First-principles data

* Ni14ZnSi in I4/mmm, (111) surface: r²SCAN electron work function 4.90 eV
* LaAg2Cd in Fm-3m, (110) surface: r²SCAN electron work function 3.14 eV
* tetragonal MgNiIn4(211) in I4/mcm, tetragonal, spin-restricted: r²SCAN electron work function 3.90 eV
* 1T-silicon ditelluride(0001): vdW-DF3-opt2 electron work function 5.05 eV
* cubic AuCdSb(210) in F-43m, cubic: r²SCAN electron work function 4.37 eV
* monoclinic InSbTe3(001) in P2_1/m, monoclinic: r2SCAN+rVV10 electron work function 5.00 eV
* tetragonal Ta3Os2(112) in I4/mmm, tetragonal: r²SCAN electron work function 4.13 eV
* tetragonal HfPt8(301) in I4/mmm, tetragonal: r²SCAN electron work function 5.29 eV